[HSE06 on r2SCAN geometries] amorphous oxide with a metal composition of In:Ga:Zn = 1:3:2, Ga atom (neighbours O at 1.81, 1.82, 1.87 and 1.91 Å; nearest metal Zn at 3.08 Å; 2.39 Å from the defect) at interstitial H (charge +1; as a hydroxyl; nearest metals Ga at 2.4 Å, Zn at 2.5 Å, Ga at 2.9 Å, In at 3.0 Å and In at 3.0 Å) (remark: such values missed their lab check; a learned potential made the glass): C_Q(⁷¹Ga) = 16.7 MHz, quadrupolar asymmetry parameter ηQ = 0.83
[DFT-r2SCAN] amorphous oxide with a metal composition of In:Ga:Zn = 1:4:1, O atom (bonded to 2 Ga and 1 Zn at 1.83 to 1.98 Å), pristine structure from quench run 2 (remark: such values missed their lab check; a learned potential made the glass): ¹⁷O quadrupole coupling C_Q (eQV_zz/h) = -5.80 MHz, quadrupolar asymmetry parameter ηQ = 0.87